DFT (r2SCAN) gives cubic CuS$_4$Sb$_2$ [No. 227] a total DOS at the Fermi energy calculated with SOC of 0.31 per eV per atom.
DFT (r2SCAN) predicts that tetragonal BaCa$_2$Mg$_2$ [No. 127] has a plasma energy of 3.08 eV, an rms electron group velocity at E$_F$ of 3.83 ×10⁵ m/s, a λ × ρ$_0$ of 21.5 ×10⁻¹⁶ Ω m², a lowest plasma frequency ω$_p$ of 2.91 eV, a plasma frequency along the direction where it is highest of 3.39 eV and a resistivity scaling figure of merit ρλ for the best axis of 18.2 ×10⁻¹⁶ Ω m².
r²SCAN+rVV10 gives Fr5USe5 [C2/m] a ΔE$_f$ of -1.30 eV/atom.
r²SCAN+U gives monoclinic F$_{11}$Fe$_6$O [No. 8] a d$_{NN}$(Fe–O) of 1.82 Å and a d$_{NN}$(Fe–F) of 1.98 Å.
DFT (r2SCAN) gives hexagonal AgC$_3$Zr$_4$ [No. 194] a V/N of 15.3 Å³/atom.
DFT (r2SCAN) gives monoclinic Ni$_2$Sc$_3$Sn$_4$ [No. 12] a reflectivity for light of wavelength 450 nm of 50 %, a reflectivity for light of wavelength 550 nm of 49 %, a reflectivity for light of wavelength 633 nm of 48 % and a reflectivity for light of wavelength 650 nm of 48 %.
r²SCAN with spin–orbit coupling gives rhombohedral ClOPaS [No. 160] a spin-orbit-induced spin splitting in the valence band of 0.00 meV and a spin splitting Δ$_{CB}$ of 200 meV.
DFT (r2SCAN) predicts that orthorhombic Ca$_7$Ga$_3$N$_2$ [No. 65] has an unscreened plasma energy of the conduction electrons of 3.05 eV, a lowest principal unscreened plasma frequency of 2.25 eV, a position of the lowest plasmon resonance of 11.24 eV, a fraction of incident sunlight absorbed by an opaque specimen of 60 %, a visible transmittance T$_{vis}$ at a film thickness of 10 nm of 40 % and a hyperbolic window width of 0.04 eV.
DFT (r2SCAN) gives Pt4ZnAl3 [I4/mmm] a d$_{NN}$(Pt–Al) of 2.64 Å and a d$_{NN}$(Pt–Zn) of 2.71 Å.
DFT (r2SCAN) predicts that orthorhombic Ga$_9$In$_3$Zn$_2$ [No. 71] has an average Bader charge of Zn of 0.03 e, an average Bader charge of In of 0.31 e and an average Bader charge of Ga of -0.11 e.
DFT (r2SCAN) gives orthorhombic C$_2$FSc$_3$ [No. 71] a ΔE$_f$ of -1.55 eV/atom.
r²SCAN+rVV10 gives monoclinic C$_7$H$_3$NO$_6$U [No. 14] a ΔE$_f$ of -1.01 eV/atom.
r²SCAN shifted to the HSE06 gap gives orthorhombic K$_2$PtS$_2$ [No. 71] a refractive index in the long-wavelength limit of 2.25, an ε$_∞$ of 5.05, an index of refraction n for 589 nm light of 2.38, a zero-frequency electronic birefringence Δn(0) of 0.588, a birefringence value (Δn) at λ = 589 nm of 0.730 and a direct absorption edge (α = 1 μm⁻¹) of 3.26 eV.
DFT (r2SCAN) gives tetragonal GaInIr$_2$ [No. 123] (remark: metallic, and in good metals electrons carry most of the heat) an electronic thermal conductivity at 300 K from the Wiedemann–Franz law (PBEsol) of 110 W/mK, a B/G of 2.68, a longitudinal wave speed c$_L$ of 4.60 km/s, a v$_t$ of 2.30 km/s, a v$_m$ of 2.58 km/s, a θ$_{Debye}$ of 309 K and a minimal lattice thermal conductivity (k$_{min}$) of 0.83 W/mK.
r²SCAN+rVV10 predicts that monoclinic Rb$_2$S$_2$SnTe [No. 12] has an average QTAIM atomic volume of Rb of 30.1 Å³, an average QTAIM atomic volume of Sn of 21.0 Å³, an average QTAIM atomic volume of Te of 53.8 Å³ and an average QTAIM atomic volume of S of 38.6 Å³.
r²SCAN+rVV10 gives RbGdS2 [R-3m] an electron effective mass m$_n$* (density of states) of 1.1 m0, an effective DOS N$_c$ (T = 300 K) of 2.9e+19 cm⁻³, a separation between the lowest conduction band and the next one of the same spin of 0.32 eV, a hole eff. mass of 1.0 m0, a hole density-of-states effective mass of 1.8 m0 and a N$_v$ at 300 K of 6.1e+19 cm⁻³.
DFT (r2SCAN) predicts that orthorhombic GaNb$_2$Zr [No. 63] has a ΔE$_f$ of -0.36 eV/atom.
DFT (r2SCAN) predicts that tetragonal GaIn$_2$ [No. 140] has a ρλ along the worst axis of 9.30 ×10⁻¹⁶ Ω m².
hybrid DFT (HSE06) gives triclinic NiO$_{10}$Ta$_2$Te$_2$ [No. 2] a largest absolute integrated magnetization in any Ni atomic sphere of 1.73 μB.
DFT (r2SCAN) predicts that tetragonal Ag$_5$BaLa$_4$ [No. 123] has a Ba 5p PDOS per atom integrated over occupied states of 6.0, a DOS-weighted average of E − E$_F$ over occupied Ba 5p states of -14.30 eV, a La 5d PDOS per atom integrated over occupied states of 2.3, a DOS-weighted average of E − E$_F$ over occupied La 5d states of -1.72 eV, a La 4f PDOS per atom integrated over occupied states of 0.1 and a DOS-weighted average of E − E$_F$ over occupied La 4f states of -1.53 eV.
DFT (r2SCAN) predicts that monoclinic Be$_2$F$_8$InRb [No. 12] has an effective mass of electrons of 0.94 m0.
DFT (r2SCAN) predicts that tetragonal CdMg$_2$O$_4$Zn [No. 121] has a r2SCAN-calculated gap in the absence of spin-orbit effects of 1.91 eV.
DFT (r2SCAN) predicts that orthorhombic LaMgPd [No. 62] has a L* of 79, a color coordinate a* of 0.00, a colour coordinate b* of 7 and a CIELAB chroma of 7.
DFT (r2SCAN) predicts that orthorhombic NbSc$_5$ [No. 65] has a Sc 3d contribution to N(E$_F$) in states per eV per Sc atom of 0.92 and a Nb 4d contribution to N(E$_F$) in states per eV per Nb atom of 0.60.
DFT (r2SCAN) gives tetragonal LaN$_2$Ti [No. 129] an ε$_2$ at 3 eV excluding the intraband (Drude) term of 4.1 and an ε$_2$ at 5 eV excluding the intraband (Drude) term of 7.2.
r²SCAN+rVV10 predicts that RbLi2PuBr6 [R3] has an electron effective mass m$_n$* (density of states) of 12 m0, an effective DOS N$_c$ (T = 300 K) of 1.1e+21 cm⁻³, a separation between the lowest conduction band and the next one of the same spin of 0.05 eV, an energy offset to the CBM of the other spin channel of 1.68 eV, a hole density-of-states effective mass of 23 m0 and a N$_v$ at 300 K of 2.7e+21 cm⁻³.
DFT (r2SCAN) gives V2Pt [Fmmm] a ΔE$_f$ of -0.38 eV/atom.
hybrid DFT (HSE06) predicts that rhombohedral At$_2$Pb [No. 166] has a calculated bandgap energy of 2.11 eV.
DFT (r2SCAN) gives cubic CoFeGaSi [No. 216] an unscreened plasma energy of the conduction electrons of 3.76 eV, a position of the lowest plasmon resonance of 20.99 eV, a fraction of incident sunlight absorbed by an opaque specimen of 49 %, a visible transmittance T$_{vis}$ at a film thickness of 10 nm of 27 % and a ⟨ε$_2$^inter⟩ (800–2500 nm) of 24.
DFT (r2SCAN) predicts that monoclinic Ni$_5$Si$_4$Sr$_2$ [No. 12] has an electric field gradient V$_{zz}$ at Sr of -2.87 ×10²¹ V/m², an electric field gradient asymmetry η at the strontium nucleus of 0.06, a magnitude of C$_Q$(Sr) of 21.2 MHz and a highest Sr NQR frequency of 3.53 MHz.
r²SCAN shifted to the HSE06 gap gives triclinic AcMnO$_6$Tl$_2$ [No. 1] a calculated excess of the optical onset over the energy gap of 0.09 eV, a direct absorption edge (α = 10 μm⁻¹) of 3.24 eV, an absorption coefficient at 589 nm from direct transitions of 2.0 per μm and a maximum theoretical PV efficiency for a 0.5-micrometer-thick absorber (direct absorption only) of 24.9 %.
DFT (r2SCAN) gives tetragonal Ge$_2$MnSc$_2$ [No. 127] a D(E$_F$) of 0.41 per eV per atom.